Computed values

When ZrNbO4 [I4_1md, no. 109] is calculated with PBEsol+U, the ε_inf is 5.60, the lattice contribution to the static dielectric constant is 36.0, the refractive index n is 2.37, the linear birefringence is 0.071, the reflectance in the transparent region below the gap is 0.165 and the electronic polarisability is 10.7 Å³ per formula unit.
When KLi6TaO6 [R-3m] is calculated with HSE06, the ε_inf is 3.09, the refractive index n is 1.76, the linear birefringence is 0.027, the reflectance in the transparent region below the gap is 0.076 and the electronic polarisability is 13.6 Å³ per formula unit.
When 6H-perovskite Ba3SmRu2O9 is calculated with r²SCAN and PBEsol+U (remark: has imaginary modes), the ε_inf is 7.23, the lattice contribution to the static dielectric constant is 19.9, the refractive index n is 2.69, the linear birefringence is 0.745, the reflectance in the transparent region below the gap is 0.210 and the electronic polarisability is 36.2 Å³ per formula unit.
We ran HSE06 on Rb2PtAs2 [Cmcm] and found that its ε_inf is 6.93, its refractive index n is 2.63, its linear birefringence is 0.674, its reflectance in the transparent region below the gap is 0.202 and its electronic polarisability is 23.7 Å³ per formula unit.
We ran r²SCAN on Ba6Y2Ti4O17 [P6_3/mmc, no. 194] (remark: has imaginary modes) and found that its ε_inf is 4.12, its refractive index n is 2.03, its linear birefringence is 0.049, its reflectance in the transparent region below the gap is 0.116, its electronic polarisability is 55.2 Å³ per formula unit and its frequency of the highest polar LO mode is 894 cm-1.
When Ag3Ga3SiSe8 [P-4] is calculated with r²SCAN and r²SCAN+rVV10, the ε_inf is 7.08, the lattice contribution to the static dielectric constant is 2.61, the refractive index n is 2.66, the linear birefringence is 0.039, the reflectance in the transparent region below the gap is 0.206 and the electronic polarisability is 59.3 Å³ per formula unit.
We ran HSE06 on MoO3 [P6_3, no. 173] and found that its ε_inf is 5.17, its refractive index n is 2.27, its linear birefringence is 0.121, its reflectance in the transparent region below the gap is 0.151 and its electronic polarisability is 6.78 Å³ per formula unit. In experiments on MoO3 (Pnma), the electronic permittivity is 5.7 and the refractive index is 2.3.
When Nd2NiO4 [P4_2/ncm, no. 138] is calculated with HSE06, the ε_inf is 4.48, the refractive index n is 2.12, the linear birefringence is 0.067, the reflectance in the transparent region below the gap is 0.128 and the electronic polarisability is 11.8 Å³ per formula unit.
We ran r²SCAN on Ag6SeSF2 [P1, no. 1] and found that its ε_inf is 7.47, its lattice contribution to the static dielectric constant is 6.87, its refractive index n is 2.73, its linear birefringence is 0.266, its reflectance in the transparent region below the gap is 0.216 and its electronic polarisability is 30.5 Å³ per formula unit.
We ran HSE06 on BiSbTe2S [R3m, no. 160] and found that its ε_inf is 19.2, its refractive index n is 4.38, its linear birefringence is 1.114, its reflectance in the transparent region below the gap is 0.395 and its electronic polarisability is 31.7 Å³ per formula unit.
We ran HSE06 on NiPd(BO3)2 [R-3] and found that its ε_inf is 5.50, its refractive index n is 2.34, its linear birefringence is 0.306, its reflectance in the transparent region below the gap is 0.162 and its electronic polarisability is 12.9 Å³ per formula unit.
We ran r²SCAN on Y2Si3O3N4 [P-421m] and found that its ε_inf is 4.18, its lattice contribution to the static dielectric constant is 8.91, its refractive index n is 2.04, its linear birefringence is 0.002, its reflectance in the transparent region below the gap is 0.118 and its electronic polarisability is 17.3 Å³ per formula unit.
We ran r²SCAN+U and HSE06 on Li6CoO4 [P42/nmc] and found that its ε_inf is 3.02, its lattice contribution to the static dielectric constant is 5.47, its refractive index n is 1.74, its linear birefringence is 0.040, its reflectance in the transparent region below the gap is 0.073 and its electronic polarisability is 9.38 Å³ per formula unit.
When SrZn(SeO3)2 [P21/c] is calculated with r²SCAN, the ε_inf is 3.05, the lattice contribution to the static dielectric constant is 4.26, the refractive index n is 1.75, the linear birefringence is 0.028, the reflectance in the transparent region below the gap is 0.074 and the electronic polarisability is 15.2 Å³ per formula unit.
When Sr3MnN4 [P1, no. 1] is calculated with HSE06, the ε_inf is 6.29, the refractive index n is 2.51, the linear birefringence is 0.196, the reflectance in the transparent region below the gap is 0.185 and the electronic polarisability is 20.1 Å³ per formula unit.
We ran HSE06 on IrTaO4 [I4_1md, no. 109] and found that its ε_inf is 6.27, its refractive index n is 2.50, its linear birefringence is 0.113, its reflectance in the transparent region below the gap is 0.184 and its electronic polarisability is 10.4 Å³ per formula unit.
We ran r²SCAN on Cd3O2S [Cc, no. 9] and found that its ε_inf is 6.55, its lattice contribution to the static dielectric constant is 5.12, its refractive index n is 2.56, its linear birefringence is 0.067, its reflectance in the transparent region below the gap is 0.192 and its electronic polarisability is 17.5 Å³ per formula unit.
When K2AuBi [Cmcm, no. 63] is calculated with r²SCAN and r²SCAN+rVV10, the ε_inf is 8.11, the lattice contribution to the static dielectric constant is 6.17, the refractive index n is 2.85, the linear birefringence is 0.842, the reflectance in the transparent region below the gap is 0.231 and the electronic polarisability is 23.0 Å³ per formula unit.
We ran HSE06 on Ba2Cu2NiF12 [P-1] and found that its ε_inf is 3.28, its refractive index n is 1.81, its linear birefringence is 0.212, its reflectance in the transparent region below the gap is 0.083 and its electronic polarisability is 23.1 Å³ per formula unit.
We ran HSE06 on NaYSiO4 [Pnma] and found that its ε_inf is 2.78, its refractive index n is 1.67, its linear birefringence is 0.040, its reflectance in the transparent region below the gap is 0.062 and its electronic polarisability is 8.14 Å³ per formula unit. When NaYSiO4 (hexagonal) is measured, the refractive index is 1.832 (at 589 nm, in the basal plane).
We ran r²SCAN and r²SCAN+rVV10 on Ba2GaAsO [P2_1/m, no. 11] and found that its ε_inf is 10.4, its lattice contribution to the static dielectric constant is 13.3, its refractive index n is 3.22, its linear birefringence is 0.606, its reflectance in the transparent region below the gap is 0.277 and its electronic polarisability is 24.3 Å³ per formula unit.
We ran HSE06 on SrPdF4 [I4/mcm] and found that its ε_inf is 2.46, its refractive index n is 1.57, its linear birefringence is 0.044, its reflectance in the transparent region below the gap is 0.049 and its electronic polarisability is 7.08 Å³ per formula unit.
We ran r²SCAN and r²SCAN+rVV10 on Hg3Se2Cl2 [I213] and found that its ε_inf is 5.53, its lattice contribution to the static dielectric constant is 8.63, its refractive index n is 2.35, its linear birefringence is 0.000, its reflectance in the transparent region below the gap is 0.163 and its electronic polarisability is 26.7 Å³ per formula unit.
When CuZrTiO5 [P2_12_12_1, no. 19] is calculated with HSE06, the ε_inf is 4.86, the refractive index n is 2.20, the linear birefringence is 0.129, the reflectance in the transparent region below the gap is 0.141 and the electronic polarisability is 11.9 Å³ per formula unit.